Simulation summary

Within r2SCAN+rVV10, C7H7IN2O (space group C2/c) is found to have a C 2p electron count per atom (filled states) of 2.7, a band center ε_2p − E_VBM of occupied C states of -4.70 eV, a H 1s electron count per atom (filled states) of 0.6, a band center ε_1s − E_VBM of occupied H states of -6.23 eV, an O 2p electron count per atom (filled states) of 4.7 and a band center ε_2p − E_VBM of occupied O states of -2.97 eV.
Within r2SCAN meta-GGA, Pd2Rh2La3Ge4 (space group Immm) is found to have a Pd 4d electron count per atom (filled states) of 9.2, a palladium 4d band centre (filled states only, Fermi level at zero) of -3.54 eV, a Ge 4s electron count per atom (filled states) of 1.4, a germanium 4s band centre (filled states only, Fermi level at zero) of -8.90 eV, a Ge 4p electron count per atom (filled states) of 2.8 and a germanium 4p band centre (filled states only, Fermi level at zero) of -2.89 eV.
Ba4GeAs4 (space group P-43n) was studied in r2SCAN+rVV10, where its Pugh's ductility index (B/G) equals 1.86, its longitudinal speed of sound equals 3.72 km s⁻¹, its shear-wave speed c_s equals 2.08 km s⁻¹, its Debye velocity equals 2.32 km s⁻¹, its θ_D equals 214 K and its lower limit of lattice thermal conductivity equals 0.42 W/(m·K).
Within r2SCAN + SOC, CsAgCdF6 (space group Imma) is found to have a r2SCAN band gap with spin-orbit coupling of 1.00 eV.
Within r2SCAN meta-GGA, Ga3Sr3Si2 (space group Cmcm) is found to have a mean net atomic charge of Sr from Bader analysis of 1.34 e, a mean net atomic charge of Ga from Bader analysis of -0.61 e and a mean net atomic charge of Si from Bader analysis of -1.09 e.
Within r2SCAN+U, MoNa2CsF6 (space group P2_1/c) is found to have an absolute value of eQV_zz/h at the sodium nucleus of 2.41 MHz, a highest zero-field quadrupole resonance frequency of the Na nuclei of 1.36 MHz, a V_zz at the Mo nucleus of 3.30 ×10²¹ V/m², a Mo-site field-gradient asymmetry parameter of 0.81, an absolute value of eQV_zz/h at the molybdenum nucleus of 1.75 MHz and a highest zero-field quadrupole resonance frequency of the Mo nuclei of 0.478 MHz.
Within HSE06 hybrid DFT, NbNiO4 (space group C2/m) is found to have a theoretical direct gap E_g^dir of 1.85 eV.
C16H18O4 (space group P2_1/c) was studied in r2SCAN+rVV10, where its mean net atomic charge of C from Bader analysis equals 0.17 e, its mean net atomic charge of H from Bader analysis equals 0.12 e and its mean net atomic charge of O from Bader analysis equals -1.19 e.
rhabdophane-type YPO4 was studied in r2SCAN meta-GGA, where its mean net atomic charge of Y from Bader analysis equals 2.37 e, its mean net atomic charge of P from Bader analysis equals 3.89 e and its mean net atomic charge of O from Bader analysis equals -1.56 e.
Within r2SCAN+rVV10, C8H8Br2 (space group P2_1/c) is found to have a C 2p electron count per atom (filled states) of 3.1, a H 1s electron count per atom (filled states) of 0.7, a band center ε_1s − E_VBM of occupied H states of -5.35 eV, a Br 4p electron count per atom (filled states) of 5.2 and a band center ε_4p − E_VBM of occupied Br states of -1.65 eV.
Bi2Ba5OTe (space group P4/mmm) was studied in r2SCAN+rVV10, where its in-plane (ab) hole effective mass equals 0.21 m_0 and its c-axis hole mass m_h,c equals 4.5 m_0.
ScMg3Ag4 (space group P4/mmm) was studied in r2SCAN meta-GGA, where its unscreened plasma energy of the conduction electrons equals 5.86 eV, its minimum unscreened ħω_p over polarizations equals 5.73 eV, its position of the lowest plasmon resonance equals 9.34 eV, its LSPR quality factor −ε′/ε″ (λ = 633 nm) equals 0.53, its solar-weighted absorptance of an optically thick sample equals 28 % and its visible light transmittance of a 10 nm film equals 27 %.
Within r2SCAN meta-GGA, PaIn2Ba3O9 (space group P-3m1) is found to have a NN In–O separation of 2.13 Å, a NN Pa–O separation of 2.14 Å and a NN Ba–O separation of 2.88 Å.
Within r2SCAN+rVV10, UBi2 (space group P4/nmm) is found to have an absolute local spin moment on U including SOC of 2.34 μ_B.
Within r2SCAN meta-GGA, Ca3Ir4Ga4 (space group I-43m) is found to have a λ_dip (reflectance) of 410 nm and a reflectance at the dip of 25 %.
SnCu2Zr2 (space group P4/mbm) was studied in r2SCAN meta-GGA, where its zirconium 4d density of states at the Fermi energy per eV per zirconium atom equals 0.77, its copper 3d density of states at the Fermi energy per eV per copper atom equals 0.12, its tin 5s density of states at the Fermi energy per eV per tin atom equals 0.014 and its tin 5p density of states at the Fermi energy per eV per tin atom equals 0.077.
BaHgSe2O6 (space group R-3) was studied in r2SCAN shifted to the HSE06 gap, where its long-wavelength refractive index equals 1.90, its high-frequency dielectric constant equals 3.60, its refractive index at a wavelength of 589 nm equals 1.94, its long-wavelength birefringence equals 0.142, its birefringence (λ = 589 nm) equals 0.153 and its constringence equals 30.
Within r2SCAN meta-GGA, BiSnTi (space group Fddd) is found to have an absorption cross section per unit volume of a small sphere in water from 400 to 700 nm of 11 μm²/μm³ and an absorption cross section per unit volume of a small sphere in water from 700 to 1350 nm of 4.0 μm²/μm³.
SnYTe3 (space group C2/m) was studied in r2SCAN+rVV10, where its mean net atomic charge of Y from Bader analysis equals 1.84 e, its mean net atomic charge of Sn from Bader analysis equals 0.66 e and its mean net atomic charge of Te from Bader analysis equals -0.83 e.
GaTi10Sb5 (space group I422) was studied in r2SCAN meta-GGA, where its K_0 equals 125 GPa.
Ni4Cu3YO12 (space group Im-3) was studied in r2SCAN meta-GGA, where its mean Ni spin magnetic moment including the spin polarization it induces equals 1 μ_B.
Within r2SCAN meta-GGA, AuPd4Fe3 (space group Pmma) is found to have a NN Fe–Pd separation of 2.67 Å and a NN Pd–Au separation of 2.73 Å.
In8ZnCa2 (space group P4/mmm) was studied in r2SCAN meta-GGA, where its mean net atomic charge of Ca from Bader analysis equals 1.30 e, its mean net atomic charge of Zn from Bader analysis equals -0.19 e and its mean net atomic charge of In from Bader analysis equals -0.30 e.
Within r2SCAN meta-GGA, Sc5P4O (space group I4) is found to have a mean atoms-in-molecules (AIM) basin volume for Sc of 10.5 Å^3, a mean atoms-in-molecules (AIM) basin volume for P of 26.6 Å^3 and a mean atoms-in-molecules (AIM) basin volume for O of 16.1 Å^3.
CdAg2SiTe3Se (space group Cm) was studied in r2SCAN+rVV10 shifted to the HSE06 gap, where its theoretical onset energy in excess of the band gap E_g equals 0.13 eV, its photon energy at which the direct absorption coefficient reaches 10 μm⁻¹ equals 2.22 eV, its linear absorption coefficient (direct transitions, 589 nm) equals 9.1 per μm and its ideal solar cell efficiency η (thickness L = 0.5 μm, direct absorption) equals 29.0 %.
Within r2SCAN meta-GGA, Bi3Zr5P (space group P6_3/mcm) is found to have a Zr 4d electron count per atom (filled states) of 3.3, a zirconium 4d band centre (filled states only, Fermi level at zero) of -2.36 eV, a Bi 6s electron count per atom (filled states) of 1.6, a bismuth 6s band centre (filled states only, Fermi level at zero) of -12.00 eV, a Bi 6p electron count per atom (filled states) of 3.5 and a bismuth 6p band centre (filled states only, Fermi level at zero) of -3.81 eV.
WHfSrO6 (space group P-31c) was studied in r2SCAN meta-GGA, where its theoretical spin-orbit-corrected direct band-gap energy equals 3.90 eV.
Within r2SCAN+rVV10, C14H4N4O2S2 (space group P2_1/c) is found to have an enthalpy of formation of 0.02 eV/atom.
C16H11F3O (space group P-1) was studied in r2SCAN+rVV10 shifted to the HSE06 gap, where its principal refractive index at 589 nm approximately along b* equals 1.57, its refractive index at 589 nm for light polarized at 16° to a equals 1.89 and its refractive index at 589 nm at 22° to the c axis equals 2.24.
PuPa2Sr3P6 (space group C2/m) was studied in r2SCAN+rVV10, where its strontium 4d density of states at the Fermi energy per eV per strontium atom equals 0.37, its protactinium 6d density of states at the Fermi energy per eV per protactinium atom equals 0.40, its protactinium 5f density of states at the Fermi energy per eV per protactinium atom equals 1.53, its plutonium 6d density of states at the Fermi energy per eV per plutonium atom equals 0.55, its plutonium 5f density of states at the Fermi energy per eV per plutonium atom equals 0.81 and its phosphorus 3p density of states at the Fermi energy per eV per phosphorus atom equals 0.034.
Within HSE06 hybrid DFT, CsBC3BrF9 (space group P2_13) is found to have a theoretical direct gap E_g^dir of 7.64 eV, a theoretical E_gap with SO coupling of 7.47 eV and a theoretical spin-orbit-corrected direct band-gap energy of 7.51 eV.
Within HSE06 hybrid DFT, C15H13KN2OS2 (space group P-1) is found to have a theoretical direct gap E_g^dir of 3.04 eV and a theoretical E_gap with SO coupling of 3.01 eV.